DFT results

RPBE//rev-vdW-DF2 run on NH2* → NH* + H* on Rh(111) precovered with 7.9 × 10¹⁴ NH cm⁻², slab cell with a surface area of 1.01 nm² (remark: the layer rearranges into a higher form than its reference, and a lower one may exist; the barrier may be too high, as the path starts above the reactants' lowest state) finished: energy barrier for the surface reaction from the adsorbed initial state = 1.58 eV
rev-vdW-DF2 run on the reaction Si2H6* → SiH3SiH2* + H* on Ru(0001) precovered with 5.9 O per nm², 1.02 nm² cell (remark: this method missed its lab check on clean surfaces' barriers; an adsorbate has partly split; it may split as it lands) finished: energy barrier for the surface reaction from the adsorbed initial state = 0.04 eV
RPBE//rev-vdW-DF2 run on SiOC(CH3)(CHC(CH3)(O))* → acac* + Si* on the Mo(111) surface, acac: acetylacetonate (remark: the barrier may be too low, as DFT didn't follow the whole path) finished: energy barrier for the surface reaction from the adsorbed initial state = 0.27 eV
r2SCAN+rVV10//rev-vdW-DF2 run on reaction Ti(N(CH3)2)2Cl2* → Ti(N(CH3)2)2Cl* + Cl* on Si-terminated C54-TiSi2(111) (remark: the same calculation in rev-vdW-DF2 missed its lab check) finished: energy barrier for the surface reaction from the adsorbed initial state = 0.95 eV, E_a,app (from the gas-phase reactant) = -0.89 eV
RPBE//rev-vdW-DF2 run on breakdown of CH2CHCHCO already adsorbed on iridium (211) into CH2CHCH* and CO* (remark: the saddle is mainly another motion than the bond's breaking) finished: energy barrier for the surface reaction from the adsorbed initial state = 0.36 eV, E_a,app (from the gas-phase reactant) = -2.07 eV
rev-vdW-DF2 run on dissociation of HCN* into CH* and N* on Si-terminated hexagonal MoSi2(10-11) (remark: this method missed its lab check; a much lower path may exist) finished: energy barrier for the surface reaction from the adsorbed initial state = 1.73 eV, E_a,app (from the gas-phase reactant) = -0.36 eV
r2SCAN+rVV10//rev-vdW-DF2 run on reaction Hacac* → acac* + H* on Ru/Si-terminated CsCl-type RuSi(110), Hacac: acetylacetone (enol), acac: acetylacetonate (remark: the same calculation in rev-vdW-DF2 missed its lab check) finished: energy barrier for the surface reaction from the adsorbed initial state = 0.71 eV, E_a,app (from the gas-phase reactant) = -0.23 eV
rev-vdW-DF2 run on CHCCH* dissociation into CHC* and CH* on the Ni/Si-terminated NiSi(111) surface (remark: this method missed its lab check; the barrier may be too low, as DFT didn't follow the whole path) finished: energy barrier for the surface reaction from the adsorbed initial state = 1.85 eV